RPBE on rescaled r2SCAN geometries run on RhAl (rhodium aluminide) (Pm-3m), free-standing wire, 0.82 nm across and running along [100],, 12 atoms per unit cell, composition Al6Rh6, T = 300 K, transport along the wire axis (remark: not checked against measurements) finished: ballistic conductance = 5.71 G₀, ballistic conductance per cross-sectional area = 0.810 ×10¹⁵ S/m², ratio to the bulk's ballistic conductance per area = 1.69, ratio to the bulk's conductivity (at the same constant relaxation time) = 1.34
PBEsol on rescaled r2SCAN geometries run on IrAl (Pm-3m), free-standing 0.59 nm diameter [100] nanowire, 6 atoms per repeat, as Al3Ir3, 300 K, current along the wire (remark: not checked against measurements; functionals differ widely on its moments; its moments gain little, and may vanish with more k-points) finished: ballistic conductance (Fermi level shifted by -0.2 eV) = 3.83 G₀, ballistic conductance (Fermi level shifted by -0.1 eV) = 4.70 G₀, ballistic conductance (Fermi level shifted by +0.1 eV) = 4.64 G₀, ballistic conductance (Fermi level shifted by +0.2 eV) = 3.47 G₀
PBEsol + non-self-consistent spin-orbit coupling on rescaled r2SCAN geometries run on Mo (molybdenum) (Im-3m), free-standing wire, 0.86 nm across and running along [111],, periodic cell of 10 atoms, current parallel to the wire, at 300 K (remark: not checked against measurements; functionals differ widely on its moments; the k-mesh may miscount a channel) finished: ballistic conductance = 11.1 G₀, ballistic conductance per cross-sectional area = 1.52 ×10¹⁵ S/m², ratio to the bulk's ballistic conductance per area = 1.19, ratio to the bulk's conductivity (at the same constant relaxation time) = 0.672
PBEsol + non-self-consistent spin-orbit coupling on rescaled r2SCAN geometries run on Ag (Fm-3m), free-standing 1.06 nm diameter [100] nanowire, 21 atoms per repeat, 300 K, current along the wire (remark: not checked against measurements) finished: ballistic conductance = 9.42 G₀, ballistic conductance per cross-sectional area = 0.847 ×10¹⁵ S/m², ratio to the bulk's ballistic conductance per area = 0.973, ratio to the bulk's conductivity (at the same constant relaxation time) = 0.737